At the MACE-MPA-0 (machine-learned potential) level, tetragonal zirconium tungsten silicide (Zr2WSi2) (P4/mbm, No. 127) ((001) plane strained biaxially by +0.8%) shows a cell volume per atom of 17 Å3/atom.

At the CHGNet 0.3.0 (machine-learned potential) level, rhombohedral Sc2AsTe (R-3m, No. 166) (+2% [11-20] uniaxial strain) shows a cell volume per atom of 23 Å3/atom.

At the GGA-PBEsol level, CaRhCl6 (R-3) shows a cell volume per atom of 23 Å3/atom.

At the EAM (force field) level, Zr4PtCu (I422) (+2% biaxial strain in the (100) plane) shows a cell volume per atom of 20 Å3/atom.